DFT results

Q: What does DFT-PBEsol give for Ba2Bi4HgSr2Zn (Cm)?
A: The enthalpy of mixing ΔH_mix from the Cmc21 end members BaSrZnBi2 and BaSrHgBi2 is 1.593 meV/atom.